Computed values

According to r2SCAN+rVV10, an adsorbed W monomer on Cu(100) stretched biaxially by 1.5% (remark: not checked against measurements; functionals disagree on its spin) has an Ea for hopping along the fast-diffusion direction of 0.702 eV and an Ea for exchange with a surface atom of 0.505 eV. At the PBEsol level, a single Ru adatom on W(110) with Cu in a quarter of its top layer (remark: not checked against measurements; the added element's arrangement is assumed) shows an Ea for hopping along the fast-diffusion direction of 1.219 eV and an Ea for exchange with a surface atom of 1.065 eV.